{"formula": "In2Ga2PAs3", "sg": "Amm2, No. 38", "case": "Al-for-In substitution (Al_In), 1 in 8", "xc": "CAM-B3LYP", "calculated widest band gap in the vicinity of the Fermi level [eV]": 3.257, "calculated electronic gap between occupied and empty levels [eV]": 3.257}